First-principles data

O3-type sodium cobalt oxide; GGA-PBE; V/N 10 A^3/atom
PdCu3 in Pm-3m, No. 221, constrained to the AuCu3 lattice; r2SCAN+SOC; calculated E_g 0.0 eV [observed: unstrained PdCu3 (Fm-3m): band gap = 0 eV (a metal, no gap)]